CaMgP2O7 [P-1], at 600 K
functional: DFT (r2SCAN)
lattice thermal conductivity along the a axis: 1.6 W/mK
lattice thermal conductivity along the b axis: 1.8 W/mK
lattice thermal conductivity κ_l in the c direction: 1.5 W/mK

Ca2HfZrN4 [P2/m]
functional: r2SCAN with spin–orbit coupling
remark: The undoped crystal's own electrons and holes change the coefficient by 10 μV/K or more up to 10¹⁸ per cm³ at 900 K, and the second set's often at heavier doping and lower temperature too. Those values hang on the gap, and on giving electrons and holes the same relaxation time. r2SCAN usually makes a gap too narrow. HSE06 gives these bands a gap of 1.37 eV
σ/τ (undoped, 600 K): 0.0024 ×10¹⁸ per Ω m s
σ/τ (undoped, 900 K): 0.065 ×10¹⁸ per Ω m s